r2SCAN+rVV10 gives Al substituting for Zn at the 180° domain wall on (10-10) in wurtzite ZnO (zigzag inversion domain wall IDB*, defect charge +1, one defect in every 201 Å² of wall plane, wall held planar throughout its motion) (remark: not checked against measurements; uncorrected for its images' field, which can attract the wall) an energy barrier for the domain wall to step through the defect in the easier direction of 2.744 eV, an activation energy of the single wall step that crosses the defect, taken in the harder direction of 2.906 eV, a maximum cumulative energy rise as the domain wall passes the defect, easier direction of 3.069 eV and a highest overall energy barrier for domain-wall motion past the defect in the harder direction of 3.070 eV.

LDA on r2SCAN+rVV10 geometries predicts that Sr(Zr) substitutional point defect at the 180° domain wall with (010) wall plane in FE orthorhombic Pca2_1 ZrO2 (tetragonal order parameter of opposite sign on the two sides, polar layers in registry, local Pbca stacking, charge q = -2, defect at (0, 0, 0) referred to the nonpolar parent cell, 54 Å² of wall per defect, wall moves by O shifting across the cation plane) (remark: not checked against measurements; uncorrected for its images' field, which can attract the wall) has an energy barrier for the domain wall to step through the defect in the easier direction of 0.638 eV, an activation energy of the single wall step that crosses the defect, taken in the harder direction of 0.723 eV, a maximum cumulative energy rise as the domain wall passes the defect, easier direction of 0.795 eV and a highest overall energy barrier for domain-wall motion past the defect in the harder direction of 0.888 eV.

PBEsol on r2SCAN+rVV10 geometries predicts that Sc(Hf) substitutional point defect at the 180° domain wall with (100) wall plane in FE orthorhombic Pca2_1 Hf0.5Zr0.5O2 (with the tetragonal pattern reversed and the polar layers in register, cations ordered in planes that alternate along c, charge -1, defect at (0, 0, 0) of the non-polar parent's cell, one defect per 51 Å² of wall, wall moving with oxygen crossing the cation plane) (remark: not checked against measurements; uncorrected for its images' field, which can attract the wall) has an energy barrier for the domain wall to step through the defect in the easier direction of 0.029 eV, an activation energy of the single wall step that crosses the defect, taken in the harder direction of 0.177 eV, a maximum cumulative energy rise as the domain wall passes the defect, easier direction of 0.187 eV and a highest overall energy barrier for domain-wall motion past the defect in the harder direction of 0.220 eV.

LDA on r2SCAN+rVV10 geometries predicts that Ta in place of Hf paired with N in place of O at the 180° domain wall on (010) in polar orthorhombic (Pca21) HfO2 (Pbca-type wall reversing the tetragonal pattern but keeping polar-layer registry, q = 0 complex involving a 3-coordinate O site, at (0, 0, 0) and (0.25, -0.25, -0.25) in the paraelectric parent cell, one per 53 Å² of wall, switching path with O going through the cation plane) (remark: not checked against measurements) has an energy barrier for the domain wall to step through the defect in the easier direction of 0.832 eV, an activation energy of the single wall step that crosses the defect, taken in the harder direction of 1.153 eV, a maximum cumulative energy rise as the domain wall passes the defect, easier direction of 0.848 eV, a highest overall energy barrier for domain-wall motion past the defect in the harder direction of 1.225 eV and a DW migration barrier, defect-free, same wall area of 0.840 eV.

LDA on r2SCAN+rVV10 geometries predicts that Ce in place of Zr at the 180° domain wall on (010) in polar orthorhombic (Pca21) ZrO2 (with the tetragonal pattern kept and the polar layers in register, charge 0, defect at (0, 0, 0) of the non-polar parent's cell, one defect per 54 Å² of wall, wall moving with oxygen staying in its cation tetrahedron) (remark: not checked against measurements) has an energy barrier for the domain wall to step through the defect in the easier direction of 0.129 eV, an activation energy of the single wall step that crosses the defect, taken in the harder direction of 0.260 eV, a maximum cumulative energy rise as the domain wall passes the defect, easier direction of 0.497 eV, a highest overall energy barrier for domain-wall motion past the defect in the harder direction of 0.498 eV and a DW migration barrier, defect-free, same wall area of 0.174 eV.

r2SCAN on r2SCAN+rVV10 geometries predicts that N(O) substitutional point defect at the 180° domain wall with (100) wall plane in FE orthorhombic Pca2_1 ZrO2 (no sign change of the tetragonal X2⁻ mode, polar layers in register, net charge -1, defect at fractional position (0.25, 0.75, 0.25) of the nonpolar parent, O site with CN = 3, wall area 51 Å² per defect, wall migration by the shift-inside path (O stays in its cation tetrahedron)) (remark: not checked against measurements; the fixed cell favours places midway through a step; depends on the cell's width; uncorrected for its images' field, which can attract the wall) has an energy barrier for the domain wall to step through the defect in the easier direction of 0.080 eV, an activation energy of the single wall step that crosses the defect, taken in the harder direction of 0.195 eV, a maximum cumulative energy rise as the domain wall passes the defect, easier direction of 0.275 eV and a highest overall energy barrier for domain-wall motion past the defect in the harder direction of 0.277 eV.

LDA on r2SCAN+rVV10 geometries predicts that Y in place of Hf paired with a vacancy of O at the 180° domain wall on (010) in polar orthorhombic (Pca21) HfO2 (with the tetragonal pattern reversed and the polar layers in register, which is locally Pbca, charge +1, defect at (0, 0, 0) and (0.25, -0.25, 0.25) of the non-polar parent's cell, 3-fold O site, one defect per 53 Å² of wall, wall moving with oxygen staying in its cation tetrahedron) (remark: not checked against measurements; a lower path may be missing; uncorrected for its images' field, which can attract the wall) has an energy barrier for the domain wall to step through the defect in the easier direction of 0.448 eV, an activation energy of the single wall step that crosses the defect, taken in the harder direction of 0.450 eV, a maximum cumulative energy rise as the domain wall passes the defect, easier direction of 2.064 eV and a highest overall energy barrier for domain-wall motion past the defect in the harder direction of 2.264 eV.

PBEsol on r2SCAN+rVV10 geometries predicts that polar orthorhombic Pca2₁ HfO2 with Al on an Hf site paired with a vacant O site at the 180° domain wall on (010) (with the tetragonal pattern reversed and the polar layers in register, which is locally Pbca, charge +1, defect at (0, 0, 0) and (0.25, -0.25, 0.25) of the non-polar parent's cell, 3-fold O site, one defect per 53 Å² of wall, wall moving with oxygen staying in its cation tetrahedron) (remark: not checked against measurements; the top may be too high, as the path runs back on itself; uncorrected for its images' field, which can attract the wall) has an energy barrier for the domain wall to step through the defect in the easier direction of 1.085 eV, an activation energy of the single wall step that crosses the defect, taken in the harder direction of 1.269 eV, a maximum cumulative energy rise as the domain wall passes the defect, easier direction of 1.937 eV and a highest overall energy barrier for domain-wall motion past the defect in the harder direction of 2.208 eV.

LDA on r2SCAN+rVV10 geometries gives Sc substituting for Al paired with an N vacancy at the 180° domain wall on (10-10) in wurtzite AlN (inversion domain boundary of zigzag IDB* type, charge state +1, defect occupying (0.333, 0.667, 0) and (0.667, 0.333, 0) in paraelectric-cell coordinates, wall area per defect 93 Å², wall advancing as a flat plane) (remark: not checked against measurements; uncorrected for its images' field, which can attract the wall) an energy barrier for the domain wall to step through the defect in the easier direction of 2.190 eV, an activation energy of the single wall step that crosses the defect, taken in the harder direction of 2.270 eV, a maximum cumulative energy rise as the domain wall passes the defect, easier direction of 3.234 eV and a highest overall energy barrier for domain-wall motion past the defect in the harder direction of 3.254 eV.

PBEsol on r2SCAN+rVV10 geometries predicts that Fe in place of Ti paired with a vacancy of O at the 180° domain wall on (100) in tetragonal PbTiO3 (with a and b clamped to SrTiO3, charge +1, defect at (0.5, 0.5, 0.5) and (0, 0.5, 0.5) of the non-polar parent's cell, one defect per 65 Å² of wall, wall moving held flat) (remark: not checked against measurements; uncorrected for its images' field, which can attract the wall) has an energy barrier for the domain wall to step through the defect in the easier direction of 0.093 eV, an activation energy of the single wall step that crosses the defect, taken in the harder direction of 0.333 eV, a maximum cumulative energy rise as the domain wall passes the defect, easier direction of 0.619 eV and a highest overall energy barrier for domain-wall motion past the defect in the harder direction of 0.620 eV.

LDA on r2SCAN+rVV10 geometries gives a vacant O site at the 180° domain wall lying in the (010) plane of the polar o-phase (Pca2₁) of ZrO2 (tetragonal order reversed and polar layers in registry across the DW (local Pbca structure), defect charge 0, site (0.25, 0.25, 0.25) of the nonpolar reference cell, O site coordination 4, 1 defect/54 Å² of DW, DW propagation by O displacement across the cation plane) (remark: not checked against measurements) an energy barrier for the domain wall to step through the defect in the easier direction of 0.706 eV, an activation energy of the single wall step that crosses the defect, taken in the harder direction of 0.728 eV, a maximum cumulative energy rise as the domain wall passes the defect, easier direction of 0.716 eV, a highest overall energy barrier for domain-wall motion past the defect in the harder direction of 0.728 eV and a DW migration barrier, defect-free, same wall area of 0.690 eV.

HSE06 on r2SCAN+rVV10 geometries predicts that Mn in place of Ti at the 180° domain wall on (100) in tetragonal PbTiO3 (with a and b clamped to SrTiO3, charge 0, defect at (0.5, 0.5, 0.5) of the non-polar parent's cell, one defect per 65 Å² of wall, wall moving held flat) (remark: not checked against measurements; may not be converged with the cell's length) has an energy barrier for the domain wall to step through the defect in the easier direction of 0.460 eV, an activation energy of the single wall step that crosses the defect, taken in the harder direction of 0.460 eV, a maximum cumulative energy rise as the domain wall passes the defect, easier direction of 0.519 eV, a highest overall energy barrier for domain-wall motion past the defect in the harder direction of 0.520 eV and a DW migration barrier, defect-free, same wall area of 0.402 eV.

r2SCAN+rVV10 gives Mg substituting for Al paired with an N vacancy at the 180° domain wall on (10-10) in wurtzite AlN (inversion domain boundary of zigzag IDB* type, charge state +2, defect occupying (0.333, 0.667, 0) and (0.333, 0.667, -0.5) in paraelectric-cell coordinates, wall area per defect 93 Å², wall advancing as a flat plane) (remark: not checked against measurements; uncorrected for its images' field, which can attract the wall) an energy barrier for the domain wall to step through the defect in the easier direction of 2.090 eV, an activation energy of the single wall step that crosses the defect, taken in the harder direction of 3.338 eV, a maximum cumulative energy rise as the domain wall passes the defect, easier direction of 3.822 eV and a highest overall energy barrier for domain-wall motion past the defect in the harder direction of 3.836 eV.

PBEsol on r2SCAN+rVV10 geometries gives F in place of O at the 180° domain wall on (010) in polar orthorhombic (Pca21) Hf0.5Zr0.5O2 (with the tetragonal pattern reversed and the polar layers in register, which is locally Pbca, cations ordered in planes that alternate along c, charge +1, defect at (0.25, 0.75, 0.25) of the non-polar parent's cell, 3-fold O site, one defect per 53 Å² of wall, wall moving with oxygen crossing the cation plane) (remark: not checked against measurements; uncorrected for its images' field, which can attract the wall) an energy barrier for the domain wall to step through the defect in the easier direction of 0.762 eV, an activation energy of the single wall step that crosses the defect, taken in the harder direction of 0.831 eV, a maximum cumulative energy rise as the domain wall passes the defect, easier direction of 0.833 eV and a highest overall energy barrier for domain-wall motion past the defect in the harder direction of 0.838 eV.

r2SCAN+rVV10 predicts that Gd(Hf) substitutional point defect at the 180° domain wall with (010) wall plane in FE orthorhombic Pca2_1 HfO2 (tetragonal order parameter of opposite sign on the two sides, polar layers in registry, local Pbca stacking, charge q = -1, defect at (0, 0, 0) referred to the nonpolar parent cell, 53 Å² of wall per defect, wall moves by O shifting across the cation plane) (remark: not checked against measurements; uncorrected for its images' field, which can attract the wall) has an energy barrier for the domain wall to step through the defect in the easier direction of 0.880 eV, an activation energy of the single wall step that crosses the defect, taken in the harder direction of 0.937 eV, a maximum cumulative energy rise as the domain wall passes the defect, easier direction of 0.912 eV and a highest overall energy barrier for domain-wall motion past the defect in the harder direction of 0.965 eV.

r2SCAN+rVV10 gives Ti(Zr) substitutional point defect at the 180° domain wall with (010) wall plane in FE orthorhombic Pca2_1 ZrO2 (tetragonal order parameter of opposite sign on the two sides, polar layers in registry, local Pbca stacking, charge q = 0, defect at (0, 0, 0) referred to the nonpolar parent cell, 54 Å² of wall per defect, wall moves by O shifting across the cation plane) (remark: not checked against measurements) an energy barrier for the domain wall to step through the defect in the easier direction of 0.576 eV, an activation energy of the single wall step that crosses the defect, taken in the harder direction of 0.580 eV, a maximum cumulative energy rise as the domain wall passes the defect, easier direction of 0.714 eV, a highest overall energy barrier for domain-wall motion past the defect in the harder direction of 0.714 eV and a DW migration barrier, defect-free, same wall area of 0.656 eV.